First-principles data

When the (11-20) surface of CdZnSeTe [R3m] (4.3 Å film) is calculated with r²SCAN, the electron affinity (EA) is 3.32 eV.